Simulation summary

Q: What does r2SCAN give for BaZn5 [No. 63]?
A: The electrical resistivity along the a axis at room temperature is 47 μΩ-cm, the resistivity ρb at room temperature is 34 μΩ-cm and the ρc(300 K) is 25 μΩ-cm.

Q: What does r2SCAN give for NdZn3 [No. 62]?
A: The electrical resistivity along the a axis at room temperature is 74 μΩ-cm, the resistivity ρb at room temperature is 80 μΩ-cm and the ρc(300 K) is 73 μΩ-cm.

Task: estimate the r2SCAN result for SmCuIn [P-62m].
Answer: electrical resistivity along the a axis at room temperature 56 μΩ-cm and ρc(300 K) 23 μΩ-cm

Q: What does r2SCAN give for Pd2B [No. 58]?
A: The electrical resistivity along the a axis at room temperature is 10 μΩ-cm, the resistivity ρb at room temperature is 7.8 μΩ-cm and the ρc(300 K) is 23 μΩ-cm.

Q: What does r2SCAN give for Pr3Zn11 [No. 71]?
A: The electrical resistivity along the a axis at room temperature is 44 μΩ-cm, the resistivity ρb at room temperature is 110 μΩ-cm and the ρc(300 K) is 77 μΩ-cm.

Task: estimate the r2SCAN result for LaPd2Ge2 [No. 139].
Answer: electrical resistivity along the a axis at room temperature 42 μΩ-cm and ρc(300 K) 17 μΩ-cm

Task: estimate the r2SCAN result for CaBe2Ge2-type NdNi2As2.
Answer: electrical resistivity along the a axis at room temperature 27 μΩ-cm and ρc(300 K) 36 μΩ-cm

Q: What does PBEsol give for TaCrP [No. 62]?
A: The electrical resistivity along the a axis at room temperature is 56 μΩ-cm, the resistivity ρb at room temperature is 69 μΩ-cm and the ρc(300 K) is 67 μΩ-cm.

Task: estimate the r2SCAN result for γ-MoNi3.
Answer: electrical resistivity along the a axis at room temperature 46 μΩ-cm, resistivity ρb at room temperature 9.9 μΩ-cm and ρc(300 K) 61 μΩ-cm

Task: estimate the r2SCAN result for Rh2B [No. 62].
Answer: electrical resistivity along the a axis at room temperature 57 μΩ-cm, resistivity ρb at room temperature 57 μΩ-cm and ρc(300 K) 80 μΩ-cm

Q: What does r2SCAN give for C40 NbSi2 [P6422]?
A: The electrical resistivity along the a axis at room temperature is 40 μΩ-cm and the ρc(300 K) is 21 μΩ-cm.
As measured, it has a resistivity of 39.2 μΩ cm (CrSi2 type, single crystal, in the basal plane, 298 K) and a resistivity of 22 μΩ cm (CrSi2 type, single crystal, along c, 298 K).

Q: What does PBEsol give for MnGe [No. 191]?
A: The electrical resistivity along the a axis at room temperature is 57 μΩ-cm and the ρc(300 K) is 10 μΩ-cm.